DFT results

| Compound | Case | Functional | Remark | Distance from B to the nearest host atom [Å] | Coordination number of B |
|---|---|---|---|---|---|
| added boron atom in amorphous Ti37Al27C36 | average of cells, highest saddle of the minimax percolating path | r2SCAN | a learned potential made the glass | 2.07 | 4.3 |